Computed values

Within r2SCAN+U, NiCoCrO4 (P4122) is found to have a Ni-projected ⟨ωph⟩ of 242 1/cm, a Co-projected ⟨ωph⟩ of 233 1/cm, a Cr-projected ⟨ωph⟩ of 317 1/cm and an O-projected ⟨ωph⟩ of 459 1/cm.

Within r2SCAN, Be3N2 (Ia-3) is found to have a Be-projected ⟨ωph⟩ of 637 1/cm and a N-projected ⟨ωph⟩ of 632 1/cm.

Within r2SCAN, Mn2VS4 (P-1) is found to have a Mn-projected ⟨ωph⟩ of 179 1/cm, a V-projected ⟨ωph⟩ of 193 1/cm and a S-projected ⟨ωph⟩ of 250 1/cm.

Sr6YCr(BO3)6 (R-3) was studied in r2SCAN+U, where its Sr-projected ⟨ωph⟩ equals 137 1/cm, its Y-projected ⟨ωph⟩ equals 186 1/cm, its Cr-projected ⟨ωph⟩ equals 321 1/cm, its B-projected ⟨ωph⟩ equals 900 1/cm and its O-projected ⟨ωph⟩ equals 473 1/cm.

GeIrS (P21/c) was studied in r2SCAN, where its Ge-projected ⟨ωph⟩ equals 222 1/cm, its Ir-projected ⟨ωph⟩ equals 153 1/cm and its S-projected ⟨ωph⟩ equals 310 1/cm.

ThK2SeS2 (C2/m) was studied in r2SCAN+rVV10, where its K-projected ⟨ωph⟩ equals 122 1/cm, its Th-projected ⟨ωph⟩ equals 100 1/cm, its Se-projected ⟨ωph⟩ equals 129 1/cm and its S-projected ⟨ωph⟩ equals 203 1/cm.

Ca3Sr2As4 (P21/c) was studied in r2SCAN+rVV10, where its Sr-projected ⟨ωph⟩ equals 110 1/cm, its Ca-projected ⟨ωph⟩ equals 172 1/cm and its As-projected ⟨ωph⟩ equals 132 1/cm.

SrP8N14 (Cmcm) was studied in r2SCAN, where its Sr-projected ⟨ωph⟩ equals 113 1/cm, its P-projected ⟨ωph⟩ equals 589 1/cm and its N-projected ⟨ωph⟩ equals 674 1/cm.

cinnabar (HgS) was studied in r2SCAN+rVV10, where its Hg-projected ⟨ωph⟩ equals 70 1/cm and its S-projected ⟨ωph⟩ equals 238 1/cm.

Within r2SCAN+rVV10, MnTb7I12 (R-3) is found to have an arithmetic mean of the phonon frequencies of 92 1/cm, a ΘD from the first moment of the phonon DOS of 177 K, a largest phonon band gap of 65 1/cm, a ZPVE of 17.1 meV per atom and a cv at 298 K of 0.182 J/g·K.

Within r2SCAN+U, Co3Zn2O8 (P-1) is found to have a Zn-projected ⟨ωph⟩ of 173 1/cm, a Co-projected ⟨ωph⟩ of 358 1/cm and an O-projected ⟨ωph⟩ of 493 1/cm.

Within r2SCAN, Ir7Ni (Fm-3m) is found to have a Ni-projected ⟨ωph⟩ of 189 1/cm and an Ir-projected ⟨ωph⟩ of 142 1/cm.